Calculated properties

rock-salt strontium monotelluride was studied in r²SCAN, where its density equals 4.74 g/cm³ and its cohesive energy equals 4.07 eV/atom. When it is measured, the density is 4.83 g/cm³ (rock-salt) and the cohesive energy is 660 kJ/mol (heats of formation).

Cl6 Lu1 Tb1 (space group P-6) was studied in vdW-DF-cx, where its density equals 4.99 g/cm³ and its energy above competing phases equals 24 meV/atom.